Computed values

compound, symmetry, functional, result
AgCu(BF₄)₂, P3̄m1, r²SCAN, average atomic basin volume of silver from Bader analysis 18.4 Å^3; average atomic basin volume of copper from Bader analysis 14.0 Å^3; average atomic basin volume of boron from Bader analysis 1.0 Å^3; average atomic basin volume of fluorine from Bader analysis 14.3 Å^3
Ba₆PS₄, Cmcm, r²SCAN+rVV10, average atomic basin volume of barium from Bader analysis 30.4 Å^3; average atomic basin volume of phosphorus from Bader analysis 47.0 Å^3; average atomic basin volume of sulfur from Bader analysis 36.8 Å^3
intermetallic SrCaGa, Pnma, r²SCAN, average atomic basin volume of strontium from Bader analysis 24.6 Å^3; average atomic basin volume of calcium from Bader analysis 18.2 Å^3; average atomic basin volume of gallium from Bader analysis 56.6 Å^3
Zr₂SbS, R3m, r²SCAN, average atomic basin volume of zirconium from Bader analysis 15.3 Å^3; average atomic basin volume of antimony from Bader analysis 31.1 Å^3; average atomic basin volume of sulfur from Bader analysis 21.9 Å^3
SrAl, R-3m, r²SCAN+rVV10, average atomic basin volume of strontium from Bader analysis 39.1 Å^3; average atomic basin volume of aluminum from Bader analysis 34.4 Å^3
ordered Ba₂FeW₀.₅Mo₀.₅O₆, C2, r²SCAN+U, average atomic basin volume of barium from Bader analysis 21.3 Å^3; average atomic basin volume of iron from Bader analysis 9.3 Å^3; average atomic basin volume of tungsten from Bader analysis 8.4 Å^3; average atomic basin volume of molybdenum from Bader analysis 8.3 Å^3; average atomic basin volume of oxygen from Bader analysis 12.5 Å^3
francium aluminum selenide (FrAlSe₂), C2/c, r²SCAN+rVV10, average atomic basin volume of francium from Bader analysis 44.2 Å^3; average atomic basin volume of aluminum from Bader analysis 6.0 Å^3; average atomic basin volume of selenium from Bader analysis 43.7 Å^3
intermetallic Ti₅Nb₂Pd, I4/mmm, r²SCAN, average atomic basin volume of titanium from Bader analysis 12.9 Å^3; average atomic basin volume of niobium from Bader analysis 22.5 Å^3; average atomic basin volume of palladium from Bader analysis 24.4 Å^3
intermetallic SrPt₂In₂, C2/m, r²SCAN, average atomic basin volume of strontium from Bader analysis 19.4 Å^3; average atomic basin volume of platinum from Bader analysis 26.4 Å^3; average atomic basin volume of indium from Bader analysis 23.6 Å^3
ordered Hf₀.₅Zr₄.₅Al, P4/mmm, r²SCAN, average atomic basin volume of hafnium from Bader analysis 25.1 Å^3; average atomic basin volume of zirconium from Bader analysis 20.7 Å^3; average atomic basin volume of aluminum from Bader analysis 25.0 Å^3
TlPu(CO3)2, C2/c, r²SCAN+U, average atomic basin volume of thallium from Bader analysis 29.1 Å^3; average atomic basin volume of plutonium from Bader analysis 18.1 Å^3; average atomic basin volume of carbon from Bader analysis 3.1 Å^3; average atomic basin volume of oxygen from Bader analysis 15.2 Å^3
manganese iron silicide (MnFeSi₄), P4/mmm, r²SCAN, average atomic basin volume of manganese from Bader analysis 10.6 Å^3; average atomic basin volume of iron from Bader analysis 11.4 Å^3; average atomic basin volume of silicon from Bader analysis 13.3 Å^3
intermetallic PdAu₅Zn₂, Pbam, r²SCAN, average atomic basin volume of palladium from Bader analysis 15.8 Å^3; average atomic basin volume of gold from Bader analysis 18.2 Å^3; average atomic basin volume of zinc from Bader analysis 11.5 Å^3
magnesium iron oxide (MgFeO₃), R3̄, r²SCAN+U, average atomic basin volume of magnesium from Bader analysis 4.7 Å^3; average atomic basin volume of iron from Bader analysis 7.0 Å^3; average atomic basin volume of oxygen from Bader analysis 12.7 Å^3
V2CoPt3, Cmmm, r²SCAN, average atomic basin volume of vanadium from Bader analysis 9.6 Å^3; average atomic basin volume of cobalt from Bader analysis 10.9 Å^3; average atomic basin volume of platinum from Bader analysis 18.0 Å^3
LaY3Au4, R-3m, r²SCAN, average atomic basin volume of lanthanum from Bader analysis 22.4 Å^3; average atomic basin volume of yttrium from Bader analysis 15.9 Å^3; average atomic basin volume of gold from Bader analysis 30.8 Å^3
C13H10Br2FNO, P-1, r²SCAN+rVV10, average atomic basin volume of carbon from Bader analysis 10.0 Å^3; average atomic basin volume of hydrogen from Bader analysis 5.6 Å^3; average atomic basin volume of oxygen from Bader analysis 19.0 Å^3; average atomic basin volume of nitrogen from Bader analysis 13.3 Å^3; average atomic basin volume of bromine from Bader analysis 37.6 Å^3; average atomic basin volume of fluorine from Bader analysis 15.9 Å^3
C5H4N2O5Sr, P21/c, r²SCAN+rVV10, average atomic basin volume of strontium from Bader analysis 16.4 Å^3; average atomic basin volume of carbon from Bader analysis 7.0 Å^3; average atomic basin volume of oxygen from Bader analysis 15.1 Å^3; average atomic basin volume of nitrogen from Bader analysis 13.0 Å^3; average atomic basin volume of hydrogen from Bader analysis 3.1 Å^3
barium palladium arsenide (BaPd₈As₄), I4/m, r²SCAN, average atomic basin volume of barium from Bader analysis 28.6 Å^3; average atomic basin volume of palladium from Bader analysis 17.5 Å^3; average atomic basin volume of arsenic from Bader analysis 18.5 Å^3
AgPd(CO₃)₂, P1̄, r²SCAN, average atomic basin volume of silver from Bader analysis 17.8 Å^3; average atomic basin volume of palladium from Bader analysis 12.9 Å^3; average atomic basin volume of carbon from Bader analysis 3.2 Å^3; average atomic basin volume of oxygen from Bader analysis 12.6 Å^3
CaCoIn4, Cmcm, r²SCAN, average atomic basin volume of calcium from Bader analysis 15.1 Å^3; average atomic basin volume of cobalt from Bader analysis 17.4 Å^3; average atomic basin volume of indium from Bader analysis 26.1 Å^3
Ba2InBiAs, P21/m, r²SCAN+rVV10, average atomic basin volume of barium from Bader analysis 31.7 Å^3; average atomic basin volume of indium from Bader analysis 32.8 Å^3; average atomic basin volume of bismuth from Bader analysis 55.5 Å^3; average atomic basin volume of arsenic from Bader analysis 40.7 Å^3
HfTiSbP, P-3m1, r²SCAN, average atomic basin volume of hafnium from Bader analysis 14.2 Å^3; average atomic basin volume of titanium from Bader analysis 10.6 Å^3; average atomic basin volume of antimony from Bader analysis 29.6 Å^3; average atomic basin volume of phosphorus from Bader analysis 22.7 Å^3
copper nickel telluride (CuNiTe₃), Cmc2₁, r²SCAN, average atomic basin volume of copper from Bader analysis 13.6 Å^3; average atomic basin volume of nickel from Bader analysis 12.9 Å^3; average atomic basin volume of tellurium from Bader analysis 28.2 Å^3